In_6 on H-terminated Si(100)-(2×1), one H per dimer atom, most stable horizontal arrangement / r²SCAN+rVV10 (remark: the flat form isn't level) / min. d(In–In), intracluster: 2.91 Å / minimum distance to surface H atoms: 2.19 Å / net Bader charge of the cluster: 0.52 e / total Hirshfeld spin moment of the cluster: 0.0 μB / cluster–support adhesion energy, E_adh (gas-phase cluster fixed in the adsorbed geometry as reference, positive for binding): 1.31 eV
In_3 cluster on graphene, most stable 3D or vertical isomer / r²SCAN+rVV10 / min. d(In–In), intracluster: 2.90 Å / minimum distance to surface C atoms: 2.90 Å / net Bader charge of the cluster: 0.44 e / total Hirshfeld spin moment of the cluster: 1.4 μB / cluster–support adhesion energy, E_adh (gas-phase cluster fixed in the adsorbed geometry as reference, positive for binding): 0.42 eV
6-atom In cluster on Ru(0001), with a full layer of H in fcc hollows, most stable horizontal arrangement / r²SCAN+rVV10 / min. d(In–In), intracluster: 3.16 Å / minimum distance to surface H atoms: 2.16 Å / net Bader charge of the cluster: 2.18 e / total Hirshfeld spin moment of the cluster: 0.0 μB / cluster–support adhesion energy, E_adh (gas-phase cluster fixed in the adsorbed geometry as reference, positive for binding): 8.50 eV
6-atom In cluster on α-SiO2(101) (cristobalite) with a surface F density of 4.9 nm⁻², most stable horizontal arrangement / r²SCAN+rVV10 (remark: the flat form isn't level) / min. d(In–In), intracluster: 2.83 Å / minimum distance to surface F atoms: 3.16 Å / net Bader charge of the cluster: 0.21 e / total Hirshfeld spin moment of the cluster: 0.0 μB / cluster–support adhesion energy, E_adh (gas-phase cluster fixed in the adsorbed geometry as reference, positive for binding): 0.63 eV
a 5-atom In cluster on Ta(110), lowest heaped or upright form / r²SCAN+rVV10 / min. d(In–In), intracluster: 2.90 Å / minimum distance to surface Ta atoms: 2.79 Å / net Bader charge of the cluster: -0.76 e / total Hirshfeld spin moment of the cluster: 0.0 μB / cluster–support adhesion energy, E_adh (gas-phase cluster fixed in the adsorbed geometry as reference, positive for binding): 9.55 eV
adsorbed indium cluster of 2 atoms on single-layer MoS2, most stable horizontal arrangement / r²SCAN+rVV10 / min. d(In–In), intracluster: 3.25 Å / minimum distance to surface S atoms: 2.73 Å / net Bader charge of the cluster: 0.84 e / total Hirshfeld spin moment of the cluster: 0.8 μB / cluster–support adhesion energy, E_adh (gas-phase cluster fixed in the adsorbed geometry as reference, positive for binding): 1.52 eV
In_3 on clean monoclinic HfO2(-111), most stable horizontal arrangement / r²SCAN+rVV10 / min. d(In–In), intracluster: 2.90 Å / minimum distance to surface O atoms: 2.26 Å / net Bader charge of the cluster: 0.53 e / total Hirshfeld spin moment of the cluster: 0.6 μB / cluster–support adhesion energy, E_adh (gas-phase cluster fixed in the adsorbed geometry as reference, positive for binding): 3.00 eV
In_3 on bare β-Mo2N-type tetragonal W2N(001), most stable 3D or vertical isomer / PBEsol (remark: the surface is metastable, as it has a lower form) / min. d(In–In), intracluster: 2.84 Å / minimum distance to surface W atoms: 2.83 Å / net Bader charge of the cluster: -0.05 e / total Hirshfeld spin moment of the cluster: 0.0 μB / cluster–support adhesion energy, E_adh (gas-phase cluster fixed in the adsorbed geometry as reference, positive for binding): 6.39 eV
In_3/hydroxylated α-Al2O3(0001) with 15.3 μ-OH per nm², most stable 3D or vertical isomer / r²SCAN+rVV10 / min. d(In–In), intracluster: 2.83 Å / minimum distance to surface O atoms: 2.43 Å / net Bader charge of the cluster: 0.08 e / total Hirshfeld spin moment of the cluster: 0.8 μB / cluster–support adhesion energy, E_adh (gas-phase cluster fixed in the adsorbed geometry as reference, positive for binding): 1.36 eV
In 4-mer on monolayer hexagonal BN, most stable 3D or vertical isomer / r²SCAN+rVV10 / min. d(In–In), intracluster: 2.88 Å / minimum distance to surface N atoms: 3.31 Å / net Bader charge of the cluster: 0.09 e / total Hirshfeld spin moment of the cluster: 1.8 μB / cluster–support adhesion energy, E_adh (gas-phase cluster fixed in the adsorbed geometry as reference, positive for binding): 0.64 eV
4-atom In cluster on the Cu(100) surface, most stable 3D or vertical isomer / r²SCAN+rVV10 / min. d(In–In), intracluster: 2.97 Å / minimum distance to surface Cu atoms: 2.50 Å / net Bader charge of the cluster: 0.72 e / total Hirshfeld spin moment of the cluster: 0.0 μB / cluster–support adhesion energy, E_adh (gas-phase cluster fixed in the adsorbed geometry as reference, positive for binding): 7.10 eV
4-atom In cluster on the Co(0001) surface, most stable 3D or vertical isomer / RPBE / min. d(In–In), intracluster: 3.19 Å / minimum distance to surface Co atoms: 2.58 Å / net Bader charge of the cluster: 0.77 e / total Hirshfeld spin moment of the cluster: 0.4 μB / cluster–support adhesion energy, E_adh (gas-phase cluster fixed in the adsorbed geometry as reference, positive for binding): 5.43 eV
cluster of 6 In atoms on the bare ZrN(100) surface, most stable horizontal arrangement / r²SCAN+rVV10 / min. d(In–In), intracluster: 3.19 Å / minimum distance to surface N atoms: 2.41 Å / net Bader charge of the cluster: -0.84 e / total Hirshfeld spin moment of the cluster: 0.0 μB / cluster–support adhesion energy, E_adh (gas-phase cluster fixed in the adsorbed geometry as reference, positive for binding): 9.35 eV
a 5-atom In cluster on W(110), lowest heaped or upright form / r²SCAN+rVV10 / min. d(In–In), intracluster: 2.90 Å / minimum distance to surface W atoms: 2.70 Å / net Bader charge of the cluster: 0.17 e / total Hirshfeld spin moment of the cluster: 0.0 μB / cluster–support adhesion energy, E_adh (gas-phase cluster fixed in the adsorbed geometry as reference, positive for binding): 10.18 eV
a 3-atom In cluster on bare MgO(100), lowest heaped or upright form / r²SCAN+rVV10 / min. d(In–In), intracluster: 2.85 Å / minimum distance to surface O atoms: 2.37 Å / net Bader charge of the cluster: -0.13 e / total Hirshfeld spin moment of the cluster: 0.8 μB / cluster–support adhesion energy, E_adh (gas-phase cluster fixed in the adsorbed geometry as reference, positive for binding): 1.61 eV
cluster of 3 In atoms on the bare TiN(100) surface, most stable 3D or vertical isomer / r²SCAN+rVV10 / min. d(In–In), intracluster: 2.89 Å / minimum distance to surface N atoms: 2.29 Å / net Bader charge of the cluster: -0.07 e / total Hirshfeld spin moment of the cluster: 0.0 μB / cluster–support adhesion energy, E_adh (gas-phase cluster fixed in the adsorbed geometry as reference, positive for binding): 3.17 eV
adsorbed indium cluster of 3 atoms on single-layer WSe2, most stable horizontal arrangement / r²SCAN+rVV10 / min. d(In–In), intracluster: 3.03 Å / minimum distance to surface Se atoms: 2.84 Å / net Bader charge of the cluster: 0.56 e / total Hirshfeld spin moment of the cluster: 0.7 μB / cluster–support adhesion energy, E_adh (gas-phase cluster fixed in the adsorbed geometry as reference, positive for binding): 1.42 eV